When Hf(NMe2)4 adsorbed on β-Si3N4(0001) with 6.0 Cl and 6.0 NH per nm² (not dissociated, surface concentration 0.67E14 cm-2) is calculated with rev-vdW-DF2//r²SCAN+rVV10 (remark: not checked against measurements), the adsorption energy, defined as E(adsorbate/surface) − E(surface) − E(free adsorbate) is -0.49 eV.

When the reaction Al(CH3CH(CH2)CH3)3* → Al(CH3CH(CH2)CH3)2* + CH3CH(CH2)CH3* on Al-terminated θ-CuAl2(001) precovered with 7.1 Cl per nm² (slab area 1.83 × 10⁻¹⁴ cm² per cell) is calculated with rev-vdW-DF2 (remark: the surface itself rearranges; the layer rearranges into a higher form than its reference, and a lower one may exist), the breaking Al-C bond distance at the TS is 2.74 angstrom, the transition-state imaginary-mode wavenumber with immobile slab atoms, sign dropped is 72 1/cm and the ZPE difference between transition state and initial state is 0.05 eV.

When an O atom (bonded to 2 In and 1 Ga; 2.94 Å from the defect) at an O vacancy holding one H (charge -1; as H on metal; the missing O was bonded to 2 In and 2 Ga; nearest metals In at 1.9 Å, Ga at 2.1 Å, In at 2.2 Å, Ga at 2.3 Å and Ga at 3.4 Å) in amorphous ternary oxide containing indium and gallium in a mole ratio of 2 to 1 is calculated with r²SCAN (remark: such values missed their lab check; a learned potential made the glass; it may ionize in a larger cell; metals trap two of the electrons, and in HSE06 such forms are almost never as stable as charge +1; includes a lasting rearrangement of the glass), the NQCC C_Q for ¹⁷O is 5.42 MHz and the EFG asymmetry parameter η is 0.35.

We ran RPBE//rev-vdW-DF2 on the reaction Mo(PhEt)2* → Mo(PhEt)* + PhEt* on Mo(111) (PhEt: ethylbenzene) (remark: an adsorbate's ring lies on the surface, and has nearly left its metal; the reactant is unbound in this method, so this means little) and found that its activation energy from the adsorbed reactant is 0.05 eV.

We ran ωB97X-D3(BJ) on the gas-phase ligand exchange MoO2(acac)2 + Al(CH3)2Cl → MoO2(acac)Cl + Al(acac)(CH3)2 (acac: acetylacetonate) and found that its ΔS‡ (298 K, 1 bar, singlet path, vs. separated reactants) is -199.3 J/(mol K) and its zero-point energy of the singlet transition state relative to the separated reactants is 6.5 kJ mol⁻¹.

We ran r²SCAN molecular dynamics on the recoil ejection of IrO from the surface of Ir(111), with a quarter layer of O in fcc hollows (2×2) (collective kick of the IrO unit (shared ligands in) along the surface normal, outward, 9 Ir–Ir and 2 O–Ir bonds to the surface, Ir at −1.22 Å relative to the highest atom, 1.02 nm² cell, 0 K, one 9.908 eV trajectory) and found that its greatest atomic displacement in the substrate at the instant the recoiling IrO escapes is 0.16 angstrom.

We ran r²SCAN on C on O's site next to Y on Hf's site in HfZrO4 [Pc] (polar orthorhombic phase, Hf and Zr in alternate (001) planes, charge -1, on the O site with 2 Hf at 2.12 to 2.24 Å and 2 Zr at 2.15 to 2.26 Å, atom: C with 1 O at 1.58 Å, 1 Hf at 2.12 Å, 2 Zr at 2.12 to 2.32 Å and 1 Y at 2.45 Å, part of the defect) and found that its ground-state Bader charge of C is -1.01 e.

When a bilayer of GaSe-type GaInS2 (S-In-Ga-S from the bottom) on SnSe2 in AbC BaaB stacking (site letters run upward, cations lowercase and anions uppercase, layers constrained to equal in-plane lattice constants) is calculated with optB86b-vdW (remark: not checked against measurements; sensitive to the choice of valence shells), the energy relative to AbC AccA stacking is 5.18 meV per unit cell and the interlayer spacing d (between the facing atomic planes) is 3.054 angstrom.

When the ZrF4 + SiH(CH3)3 → ZrHF3 + SiF(CH3)3 ligand-exchange transition state in the gas phase (reaction path with spin multiplicity 1) is calculated with ωB97X-D3(BJ), the incipient Si–F bond distance is 1.89 angstrom and the MBO of the forming Si–F bond is 0.53.

We ran HSE06 ΔSCF on r²SCAN+rVV10 geometries on a surface O atom (bonded to 2 Hf, and to N of the adsorbate; 0.3 Å below the adsorbate-free surface's top heavy atom) beside intact adsorbed N2O on bare monoclinic HfO2(001) (coverage 0.95 per nm²) (remark: its lab check passed, but had no case like this; the surface is metastable, as it has a lower form) and found that its O 1s BE (vs. E_vac of the adsorbate-free surface, one-point calibration to experiment) is 538.09 eV and its O 1s binding energy shift relative to the substrate peak is 2.04 eV.

We ran LC-ωPBE-D3(BJ)/SMD//B3LYP-D4 on HF2⁻-mediated Si–O bond scission in aqueous SiH(CH3)2-OSiH3 (a molecular model of a silylated oxide or low-dielectric-constant film) (explicit solvation by 3 further H2O, 1 mol dm⁻³ etchant, by an associative mechanism) (remark: this method missed its lab check) and found that its G(reactant complex) − G(separated reactants) at 25 °C is 33.7 kJ mol⁻¹, its first transition-state free energy referenced to the reactants at infinite separation (silicon–fluorine bond formation, 25 °C) is 82.6 kJ mol⁻¹, its Gibbs energy of the addition intermediate at 25 °C measured from the isolated reactants is 55.5 kJ mol⁻¹, its ΔG(TS2, Si–O cleavage + H transfer) vs. separated reactants at 25 °C is 70.5 kJ mol⁻¹ and its free energy of the product complex with respect to the isolated reactants at 25 °C is 35.4 kJ mol⁻¹.

When gaseous NbCl5(OMe2) (name: pentachloro(dimethyl ether)niobium) is calculated with binary-encounter-Bethe (BEB) theory on Hartree-Fock orbitals with an ωB97M-V threshold (remark: not checked against measurements), the 100 eV total electron ionisation (EI) cross-section is 24.7 Å², the 200 eV total electron ionisation (EI) cross-section is 19.6 Å², the 500 eV total electron ionisation (EI) cross-section is 11.5 Å² and the 1000 eV total electron ionisation (EI) cross-section is 6.96 Å².